Computed values

| formula | symmetry | case | theory | remark | result |
|---|---|---|---|---|---|
| Zr2TaNbGe2 | Immm, No. 71 | -2.4% (001) biaxial strain | DFT (PBEsol) | doubtful: the average over energy may be far from the value at the Fermi level itself, and can even change the other way | near-Fermi-level density of states (DOS, window half-width ≈ 0.2 eV) 0.434 states/eV per atom |
| CaLaZn | I4mm, No. 107 | - | HSE06 hybrid DFT | - | near-Fermi-level density of states (DOS, window half-width ≈ 0.2 eV) 0.717 states/eV per atom; mean Fermi velocity ⟨vF⟩ 3.633 10⁵ m/s |
| V2Mn3CoSi2 | R3m | - | r²SCAN+rVV10 | doubtful: the average over energy may be far from the value at the Fermi level itself, and can even change the other way | near-Fermi-level density of states (DOS, window half-width ≈ 0.2 eV) 0.166 states/eV per atom |
| ζ′-Au5Sn | - | +4.5% [0001]/[1-100] shear strain | MS-PBEl | - | near-Fermi-level density of states (DOS, window half-width ≈ 0.2 eV) 0.272 states/eV per atom; shear stress τ 1.548 GPa |